GaAlGd$_{2}$O$_{6}$ (Cm, No. 8); PBEsol; mean first-shell distance ⟨R⟩ for the Gd site 2.260 Å